With r2SCAN, we obtain for a platinum-on-aluminum substitution in L21 AlRu2Nb (1 out of 8) a density of states within about 0.4 eV of the Fermi energy of 0.349 states/eV per atom.

With BEEF-vdW, we obtain for CoY3Te [P21/m, monoclinic] a density of states within about 0.4 eV of the Fermi energy of 0.951 states/eV per atom.

With BEEF-vdW, we obtain for In substituting for Sn in NiAs-type SnCu [P63/mmc] (25% In) a density of states within about 0.4 eV of the Fermi energy of 0.345 states/eV per atom.

Calculations on a neutral vacancy on the zirconium sublattice in NiTi2ZrSi4 [Pm, monoclinic] (32-site supercell) with r²SCAN+rVV10 yield a density of states within about 0.4 eV of the Fermi energy of 0.528 states/eV per atom.

Calculations on a neutral Ir vacancy (next to 8 Ir and 4 Ni) in RuIr6Ni [P4/mmm] (32-atom cell) with AM05 yield a density of states within about 0.4 eV of the Fermi energy of 1.146 states/eV per atom.

Calculations on AuNi4Y2As3 [P-4m2, tetragonal] with HSE06 yield a density of states within about 0.4 eV of the Fermi energy of 0.397 states/eV per atom.

With LDA, we obtain for Ga2Al2Ti2CdLi [Fmm2, orthorhombic] a density of states within about 0.4 eV of the Fermi energy of 0.394 states/eV per atom.

With PBEsol, we obtain for a rubidium-on-barium substitution in Au2Ca2Ba [Cmc21, orthorhombic] (1 out of 6) a density of states within about 0.4 eV of the Fermi energy of 0.681 states/eV per atom.